Calculated properties

According to r2SCAN+rVV10, a-In0.68Sn0.32O1.66 (remark: a learned potential made the glass) has a density of 6.753 g/cm³, a Young's modulus of 110.516 GPa, a mean coordination of the cations of 5.695, a mean bond length of 2.130 Å and a formation energy of -1.765 eV/atom. At the r2SCAN+rVV10 level, amorphous Ge32Se43S25 (remark: a learned potential made the glass) shows a density of 3.61 g/cm³. According to r2SCAN+rVV10, a-Ta0.51Ti0.28Al0.16Nb0.05O2.2 (remark: a learned potential made the glass) has a density of 6.03 g/cm³. According to a learned potential, a-Se83Si17 has a density of 3.599 g/cm³, a number density of 30.817 atoms/nm³ and a mean coordination of 2.342. According to r2SCAN+rVV10, amorphous Ti62Ba19Si12Bi7 oxide (remark: a learned potential made the glass) has a density of 4.48 g/cm³. At the r2SCAN+rVV10 level, a-Ga22S30Se27Te21 (remark: a learned potential made the glass) shows a density of 4.319 g/cm³, a Young's modulus of 22.933 GPa, a mean coordination of 2.673, a mean bond length of 2.419 Å and a formation energy of -0.307 eV/atom. According to r2SCAN+rVV10, a-Zr0.57Hf0.31Sr0.12O1.88 (remark: a learned potential made the glass) has a density of 6.474 g/cm³, a Young's modulus of 119.630 GPa, a mean coordination of the cations of 6.419, a mean bond length of 2.181 Å and a formation energy of -3.658 eV/atom. At the r2SCAN+rVV10 level, a-SiYOxNy (Si:Y = 61:39, O:N = 71:29) (remark: a learned potential made the glass) shows a density of 3.855 g/cm³, a Young's modulus of 114.781 GPa, a mean coordination of the cations of 5.026, a mean bond length of 2.023 Å and a formation energy of -2.739 eV/atom. According to r2SCAN+rVV10, a-AlSiOxNy (Al:Si = 70:30, O:N = 61:39) (remark: a learned potential made the glass) has a density of 3.06 g/cm³. At the r2SCAN level, B35Fe65 amorphous alloy (remark: a learned potential made the glass) shows a density of 7.034 g/cm³, a mean coordination of 11.787, a mean bond length of 2.376 Å and a formation energy of -0.044 eV/atom. At the r2SCAN level, Mo6Si29Ti20Zr45 amorphous alloy (remark: a learned potential made the glass) shows a density of 5.726 g/cm³, a mean coordination of 11.927, a mean bond length of 2.991 Å and a formation energy of -0.442 eV/atom. At the r2SCAN+rVV10 level, a-Zn0.59In0.22Sn0.12Ga0.07O1.265 (remark: a learned potential made the glass) shows a density of 5.998 g/cm³, a Young's modulus of 97.747 GPa, a mean coordination of the cations of 4.661, a mean bond length of 2.029 Å and a formation energy of -1.667 eV/atom.